Cs2RuBr5Cl [I4mm] was studied in DFT-LDA, where its net magnetic moment μ equals 0.22 μ_B/atom.
Within PBEsol+SOC, hexagonal MnAu₅ [No. 189] (P = 3 GPa) is found to have a net magnetic moment μ of 0.71 μ_B/atom.
rhombohedral Zr₂VMn [No. 166] was studied in HSE06 hybrid DFT (remark: doubtful), where its ΔHf equals -0.06 eV per atom.
Within PET-MAD-S 1.6 (machine-learned potential), tetragonal V₇Cr [No. 139] ((001)-plane biaxial strain: -1.5%) is found to have a strain energy per atom of 4.348 meV/atom and a direction-averaged in-plane stress σip (positive for tension) of -3.630 GPa.
cubic Cs₃OI [No. 221] (using the Rb₃OI cell parameters) was studied in DFT-LDA, where its calculated minimum direct energy gap equals 0.522 eV.
tetragonal AgCuSn₂ [No. 123] was studied in PET-OMat-S (machine-learned potential) (remark: without LO-TO splitting), where its top zone-centre optical mode equals 114 cm-1.
rhombohedral Al₃PO₇ [No. 160] was studied in r2SCAN meta-GGA, where its direction-averaged hole mass mh (harmonic mean) equals 2.754 m_0.
ZrV3 [Fm-3m] was studied in r2SCAN meta-GGA, where its mean density of states in a window of roughly ±0.2 eV centred on EF equals 1.611 states/eV per atom, its average electron speed at the Fermi level equals 3.458 10⁵ m/s, its direction-averaged Drude plasma frequency equals 6.005 eV and its direction-averaged ρλ equals 5.404 10⁻¹⁶ Ω m².